Computed values

Calculations on Sr2V3O9 in P2_1/c with r²SCAN+U yield an elastic constant (C44) of 23.1 GPa, an elastic constant (C55) of 46.0 GPa, an elastic constant (C66) of 39.5 GPa, an elastic constant (C15) of 35.0 GPa, an elastic constant (C25) of -4.7 GPa and an elastic constant (C35) of 8.5 GPa. Calculations on Y3ScSe6 in R-3 with r²SCAN + spin-orbit coupling yield a valence spin splitting of 0.00 meV, a valence spin splitting coefficient α of 0.00 eV Å, a conduction spin splitting of 0.00 meV and a conduction spin splitting coefficient α of 0.00 eV Å.